Calculated properties

ordered AlP0.2As0.4Sb0.4 [No. 160], neutral copper interstitial (Cu_i), 40-atom supercell
functional: GGA-PBEsol
remark: doubtful: the moment doesn't fit the electron count, so bands are partly filled on this k-mesh
cell spin magnetic moment: 0.556 Bohr magnetons
maximum local spin moment: 0.059 Bohr magnetons

SrTiF6 [Fm-3m], In substituting for Ti, 1 in 4
functional: vdW-DF-C09
cell spin magnetic moment: 0.999 Bohr magnetons
maximum local spin moment: 0.110 Bohr magnetons

zinc-blende GaP [F-43m], Ru substituting for Ga, 1 in 27
functional: r²SCAN
remark: doubtful: the moment doesn't fit the electron count, so bands are partly filled on this k-mesh
cell spin magnetic moment: 0.750 Bohr magnetons
maximum local spin moment: 0.363 Bohr magnetons

Ba3O6V [No. 36], substitutional cesium impurity at the barium site (Cs_Ba) (7-fold site), doped with 16.7% cesium
functional: LDA
remark: doubtful: the cells may differ in a second way, such as a distortion that only some of them made, so their differences needn't come from the stated change
cell spin magnetic moment: 1 Bohr magnetons

K2Mn3S4 [P2/c], neutral H interstitial, 36-atom cell
functional: r²SCAN
remark: not the ground state
cell spin magnetic moment: 59 Bohr magnetons
maximum local spin moment: 4.394 Bohr magnetons

H4Mn2P2SO9 [P1], middle pair
functional: GGA-PBEsol
remark: not the ground state
cell spin magnetic moment: 16 Bohr magnetons
maximum local spin moment: 3.329 Bohr magnetons

Ba3Fe2O9Ti [No. 164], neutral lithium interstitial (Li_i), 30-atom supercell
functional: PBEsol+SOC
remark: doubtful: the moment doesn't fit the electron count, so bands are partly filled on this k-mesh
cell spin magnetic moment: 15.6 Bohr magnetons
maximum local spin moment: 3.115 Bohr magnetons
magnitude of the largest atomic orbital magnetic moment: 0.030 Bohr magnetons

ScAlO3 perovskite [Pnma], Sr substituting for Sc, 1 in 8
functional: HLE16
cell spin magnetic moment: 0.999 Bohr magnetons
maximum local spin moment: 0.158 Bohr magnetons

ordered SrS0.25Se0.75 [No. 13], neutral strontium vacancy (V_Sr) (next to 1 S and 5 Se), 32-atom supercell
functional: r²SCAN
remark: doubtful: the moment doesn't fit the electron count, so bands are partly filled on this k-mesh
cell spin magnetic moment: 1.667 Bohr magnetons
maximum local spin moment: 0.269 Bohr magnetons

Rb3CrH6 [Fm-3m], Cs substituting for Rb (12-fold site), 1 in 12
functional: GGA-PBEsol
cell spin magnetic moment: 12 Bohr magnetons
maximum local spin moment: 2.235 Bohr magnetons

tolovkite (IrSbS) [P213], F substituting for S, 1 in 8
functional: GGA-PBEsol
remark: doubtful: the moment doesn't fit the electron count, so bands are partly filled on this k-mesh
cell spin magnetic moment: 0.546 Bohr magnetons
maximum local spin moment: 0.083 Bohr magnetons

MnO6Ti2Zn [No. 146], neutral antisite zinc on the titanium sublattice (Zn_Ti) (site 2 of 2), 40-atom supercell
functional: r²SCAN
cell spin magnetic moment: 18 Bohr magnetons
maximum local spin moment: 4.217 Bohr magnetons